Calculated properties

According to DFT-PBEsol, HfAuSn (F-43m, no. 216) has a min. optical phonon freq. at Γ (imag. as negative) of 124.7 cm⁻¹.